{"formula": "O(2×1)/Mo(110) with threefold-hollow adsorption at θ_O = 0.5", "case": "surface Mo atom (bonded to 14 Mo; 3.4 Å below the surface's top heavy atom; one of 16 alike)", "xc": "r²SCAN+rVV10", "shortest Mo–Mo bond [angstrom]": 2.71, "largest bonded Mo–Mo distance [angstrom]": 3.15}